Simulation summary

## SnGeO4 (space group Cmmm, No. 65), (1 0 0)-oriented surface, 13.1 Å thin film
DFT-PBE results
γ_surf: 0.96 J m⁻²

## Ag2IBr (space group P4/nmm, No. 129), (1 0 0)-oriented surface, 8.6 Å thin film
PBEsol+D3(BJ) results
remark: doubtful: it includes the strain energy of another functional's geometry
γ_surf: 0.33 J m⁻²

## TiSnO4 (space group I-4m2, No. 119), (1 0 0)-oriented surface, 5.8 Å thin film
DFT-PBE results
γ_surf: 0.62 J m⁻²

## layered hexagonal AlN (space group P63/mmc), (10-10) surface, 17.2 Å film
MS2 results
remark: doubtful: it includes the strain energy of another functional's geometry
γ_surf: 2.04 J m⁻²

## PdSe2 (space group Pa-3, No. 205), (0 1 0)-oriented surface, 9.4 Å thin film
DFT-r2SCAN results
remark: doubtful: it includes the strain energy of another functional's geometry
γ_surf: 0.29 J m⁻²

## NaAlGe (space group P4/nmm, No. 129), (1 0 0)-oriented surface, 4.2 Å thin film
DFT-PBEsol results
γ_surf: 0.65 J m⁻²

## FeTi2S4 (space group C2/m, No. 12), (0 0 1)-oriented surface, 15.2 Å thin film
vdW-DF-C09 results
remark: doubtful: it includes the strain energy of another functional's geometry
γ_surf: 1.99 J m⁻²

## AuAg (space group R-3m, No. 166), (10-10)-oriented surface, 5.1 Å thin film
DFT-PBE results
γ_surf: 0.78 J m⁻²